r2SCAN+rVV10//rev-vdW-DF2 predicts that the reaction Rh(acac)(cod)* + O* → Rh(cyclo[CH2CH2CHCHCH2CHCHCH])(acac)* + OH* on Rh(111) precovered with 5.1 O per nm² (1.57 nm² cell, acac: acetylacetonate, cod: 1,5-cyclooctadiene) (remark: the same calculation in rev-vdW-DF2 missed its lab check on clean surfaces' barriers; the slab's lower magnetic state isn't used) has a ΔE‡ from the separately adsorbed reactants of 1.33 eV.